Compound & Symmetry & System & Method & Result \\
\hline
Sn$_{2}$Ni$_{3}$Ag$_{2}$ & No. 12 & (001) facet, 5.0-Å-thick slab & PBEsol & N(E) within ~0.2 eV of E$_{F}$ 0.877 states/eV per atom \\
WNbCN & No. 156 & (11$\bar{2}$0) facet, 7.3-Å-thick slab & r²SCAN+SOC & WF 4.38 eV \\